[ωB97M-V//ωB97X-D3(BJ)] gas-phase dissociation BCl2(acac)⁻ → BCl(acac)⁻ + Cl, acac: acetylacetonato (remark: not checked against measurements): dissociation energy at 0 K = 4.43 eV
[ωB97M-V//ωB97X-D3(BJ)] gas-phase dissociation GaMe2(hfac)⁺ → GaMe2 + hfac⁺ (rearranged), hfac: hexafluoroacetylacetonato (remark: not checked against measurements): dissociation energy at 0 K = 5.83 eV
[ωB97M-V//ωB97X-D3(BJ)] the gas-phase dissociation InMe2(SiH3)⁺ → InMe2 + SiH3⁺ (remark: not checked against measurements): dissociation energy at 0 K = 2.70 eV
[ωB97M-V//ωB97X-D3(BJ)] gas-phase dissociation InHMe⁻ → InMe⁻ + H (remark: not checked against measurements): dissociation energy at 0 K = 2.57 eV